crystal & system & functional & remark & potential step from the dopant (rise of SiO2's bands against Si's) [eV] \\
\hline
interstitial K at the SiO$_2$/Si(001) interface, graded model & 2D concentration of 1.69×10¹⁴ atoms per cm² & r2SCAN meta-GGA & includes band bending; a lone dopant may differ; an idealized interface; this method failed its lab check & -2.57 \\
Ga replacing Si at the interface between Si(111) and SiO$_2$, graded interface structure & 2D concentration of 0.49×10¹⁴ atoms per cm² & r2SCAN meta-GGA & includes band bending; an idealized interface; this method failed its lab check & 0.15 \\
SiO$_2$/Si(001) abrupt interface with B substituted for Si & 2D concentration of 0.42×10¹⁴ atoms per cm² & r2SCAN meta-GGA & includes band bending; an idealized interface; this method failed its lab check & 0.20 \\
In replacing Si at the interface between Si(001) and SiO$_2$, graded interface structure & 2D concentration of 1.69×10¹⁴ atoms per cm² & HSE06 hybrid DFT & includes band bending; a lone dopant may differ; an idealized interface; this method failed its lab check & 0.42 \\